| Crystal | Space group | System | experiment | Functional | Remark | Result |
|---|---|---|---|---|---|---|
| Hf3 S8 Ti1 | #166 | - | - | HSE06+D3 | - | computed energy band gap 1.41 eV |
| WNi2 | P6/mmm | (10-10) surface, 10.5 Å film | - | r²SCAN | - | E_surf 2.94 J m⁻² |
| permingeatite (Cu3SbSe4) | - | substitutional Mg impurity at the Sb site (Mg_Sb), sublattice concentration 1/4 | - | PBEsol | - | density of states within about 0.4 eV of the Fermi energy 0.476 states/eV per atom |
| CaPtPdIn | F-43m | Cd substituting for Ca, 1 in 8 | - | HSE06 | - | substitution energy E_sub 0.61 eV |
| Ge2 La1 Rh1 | #63 | (001)-oriented surface, slab thickness = 8.7 Å | - | r2SCAN+D3(BJ)-ATM | - | density of states within about 0.2 eV of the Fermi energy 0.598 states/eV per atom |
| In2NbVO8 | I-4 | - | - | BEEF-vdW | doubtful: the cell and its end members may not have kept one structure | mixing enthalpy with respect to I41/a InVO4 and I41/a InNbO4 -1.836 meV/atom |
| Ga3 Pt1 Sr1 | #15 | - | - | r²SCAN | - | lattice parameter along the a axis 6.341 Å; b-axis lattice constant 10.46 Å; c-axis lattice parameter 6.060 Å |
| Cd1 K2 P2 Rb2 | #166 | - | - | r²SCAN | - | effective mass of electrons 0.28 m₀ |
| Al1 In1 S2 | #46 | (010)-oriented surface, slab thickness = 18.0 Å | - | LDA | - | computed energy band gap 1.38 eV |
| PtSSe | P-3m1 | neutral Se-on-S antisite, 24-atom cell, from the pure elements | - | rev-vdW-DF2 | - | formation enthalpy 0.11 eV |
| Au2 Ir1 Zn5 | #139 | (100)-oriented surface, slab thickness = 10.0 Å | - | LDA | - | computed energy band gap 0.00 eV |
| Al1 C1 O1 Y1 | #186 | substitutional As impurity at the C site (As_C), sublattice concentration 1/8 | - | PBEsol | - | substitution energy E_sub 0.20 eV |
| bridgmanite (MgSiO3) | #62 | substitutional Cd impurity at the Mg site (Cd_Mg), sublattice concentration 1/8 | undoped MgSiO3 (enstatite, Pbca): band gap 8.8 eV (300 K, normal-incidence specular reflectance) | HLE17 | - | computed largest spacing between adjacent energy levels near the Fermi level 5.784 eV; computed energy gap between occupied and unoccupied states 5.784 eV |
| Mo7 Nb2 W5 | #6 | - | - | PBEsol | - | density of states within about 0.4 eV of the Fermi energy 0.499 states/eV per atom; mixing enthalpy with respect to R-3m NbMo6 and R-3m NbW6 -4.217 meV/atom |
| Au3 Cu1 | #59 | (001)-oriented surface, slab thickness = 9.8 Å | - | HSE06 | doubtful | density of states within about 0.2 eV of the Fermi energy 0.249 states/eV per atom |
| BaPtSi3 | I4mm | (100) surface, 8.8 Å film | - | GAM | doubtful: it includes the strain energy of another functional's geometry | E_surf 0.66 J m⁻² |